Simulation summary

At the rev-vdW-DF2 level, the reaction IrO(EtCp)* → Ir(EtCp)* + O* on Ir(100) (remark: this method puts whole depositions too far uphill; an adsorbate's ring lies on the surface, and has nearly left its metal) shows a ΔE of reaction with adsorbates at infinite separation of -0.39 eV.

According to r2SCAN+rVV10, hydroxylated α-phase Al2O3(0001) with 15.3 bridging OH per nm², after replacing 10.2 OH per nm² with Br (lateral cell area of 1.37 nm²) (remark: a rebuilt layer, which a real surface needn't reach) has a vacuum-referenced VBM of the slab's upper half of -7.28 eV and a conduction band minimum of the slab's upper half relative to vacuum of -2.54 eV.

At the r2SCAN level, a Ga atom (bonded to 4 O; 3.14 Å from the defect) at an O vacancy (charge +2; the missing O was bonded to 1 In, 1 Ga and 1 Zn; nearest metals Zn at 1.9 Å, In at 2.2 Å, Zn at 2.5 Å, Ga at 3.1 Å and Zn at 3.4 Å) in amorphous InGaZnO4 cooled from the melt at 270 K/ps (remark: such values missed their lab check; a learned potential made the glass; includes a lasting rearrangement of the glass) shows a ⁷¹Ga quadrupole coupling constant (C_Q) of -21.2 MHz and a η (EFG) of 0.72.

At the rev-vdW-DF2 level, a subsurface N interstitial in IrAl(110) (Al/Ir termination) (5.9 N/nm² adlayer (3 per cell), weakest-bound atom placed in its most stable position at most 2.15 Å beneath the surface, all others adsorbed) (remark: the layer reconstructs the surface, and other reconstructions may be lower) shows a maximum displacement d_max of any host atom in response to all N in the supercell of 0.72 Å and an energy cost of the host-lattice distortion caused by all N atoms in the cell together of 1.92 eV.

At the r2SCAN with semicore states level, an O atom (bonded to 2 In, 1 Ga and 1 Zn at 1.83 to 2.29 Å) in amorphous indium gallium zinc oxide with an atomic ratio of In:Ga:Zn = 3:2:1 (defect-free, melt-quenched sample 5) (remark: such values missed their lab check; a learned potential made the glass) shows a ¹⁷O quadrupolar coupling constant C_Q of -3.88 MHz.

At the PBEsol on r2SCAN geometries level, the recoil ejection of TiCl4 from the surface of initially bare TiN(100) surface with N replaced by 3 Cl (2.8 per nm²) (collective kick of the TiCl4 unit (shared ligands in) along the surface normal, outward, 1 Ti–N and 4 Cl–Ti bonds to the surface, Ti at −0.48 Å relative to the highest atom, 0.71 nm² cell, 0 K) (remark: not checked against measurements) shows a frozen-fragment dissociation energy for loss of neutral TiCl4 of 7.32 eV.

At the ωB97M-V/SMD//B3LYP-D4 level, the second transition state in the aqueous cleavage of the Si-As bond of SiF3-AsH2 (a cluster model of arsenic-doped silicon) by HF2⁻ (3 further explicit waters, etchant at 1 mol/L, associative path; at this point: Si-F forms and H transfer) shows a Wiberg index of the scissile Si–As bond to the leaving group of 0.80, an IAO partial charge of the central Si of 1.77 e, an intrinsic atomic orbital (IAO) charge of the departing arsenic of -0.19 e and a Wiberg index of the developing Si···F bond of 0.14.

At the ωB97M-V/SMD//B3LYP-D4 level, the aqueous cleavage of the Si-Si bond of Si(OH)3-Si(SiH3)(GeH3)2 (a cluster model of SiGe) by OH⁻ (3 further explicit waters, etchant at 1 mol/L, associative path) (remark: this method missed its lab check) shows an overall free-energy barrier ΔG‡ (25 °C, largest climb from the reactants or any earlier minimum) of 52.9 kJ/mol, a log10 of the Eyring rate constant per bond (s⁻¹) at 25 °C and 1 M etchant of 3.5 and a log10 k_Eyring (second order, per bond, k in L mol⁻¹ s⁻¹, dilute limit, 25 °C) of 6.9.

At the transition-state theory on r2SCAN+rVV10 level, the reaction Hf-O + H2 → Hf-H + H-O of one molecule with one Hf-O bond in amorphous-phase Hf2Si2O5N2 (at one 1.96 Å bond picked for a low transition state, with the attacked Hf bonded to 4 O and 2 N, and the leaving O to 1 Si and 1 Hf at an angle of 131° to the bond) (remark: not checked against measurements; a learned potential made the glass; may be several orders of magnitude too high; the search is unsure in glasses with a metal; the attacked bond doesn't fully break; no tunnelling or back reaction) shows a decadic logarithm of the rate coefficient in s⁻¹ for a molecule in the site neighbouring the bond at 25 °C of 1.2 and a base-10 logarithm of the per-bond reaction rate in s⁻¹ under equilibrium with the gas phase (p = 1 bar, T = 25 °C) of -11.0.

At the PBEsol on rescaled r2SCAN geometries level, vacancy-trapped chlorine in niobium (space group Im-3m, cubic) (chlorine uptake from HCl with H2 evolution, at a site bordered by 5 Nb, counting the cost of creating the vacancy) (remark: not checked against measurements) shows a solution energy E_sol excluding zero-point energy of 1.83 eV and a ZPE-corrected solution energy (ZPE from r2SCAN) of 1.82 eV.

According to PBEsol, diffusion of the pair of substitutional Al and a vacancy on Ta sites along the (0001) twin boundary in WC-type TaN (remark: not checked against measurements) has an energy barrier to migration along [11-20] of 3.52 eV and an energy barrier to migration along [-1100] of 3.52 eV.

According to r2SCAN, the recoil ejection of Cu from the surface of initially adsorbate-free Cu(111) slab with H added at an areal density of 9.1 nm⁻² (outward kick perpendicular to the surface on the Cu atom (9 Cu-Cu plus 2 Cu-H surface bonds, 0.93 Å below the top atom), 0.66 nm² supercell at 0 K) has a mean length of its Cu–Cu bonds with the surface prior to the kick of 2.54 Å, a pre-kick mean Cu-H bond length to the surface of 1.73 Å, a Bader effective charge of the struck copper atom before momentum transfer of 0.17 e, an average Bader charge on the bonded Cu neighbours prior to recoil of 0.07 e and an average Bader charge on the bonded H neighbours prior to recoil of -0.26 e.